First-principles data

Q: What does r2SCAN-D4//ωB97X-D3(BJ) give for gaseous Ni((CH3)3CNH)Cp (remark: the singlet is spin-contaminated, so the true gap may be twice this)?
A: The S–T gap (E$_{singlet}$ − E$_{triplet}$) is 25.9 kJ/mol.

Q: What does r2SCAN-D4//ωB97X-D3(BJ) give for gaseous Mo(EtCp)2 (remark: the singlet is spin-contaminated, so the true gap may be twice this)?
A: The S–T gap (E$_{singlet}$ − E$_{triplet}$) is 33.1 kJ/mol.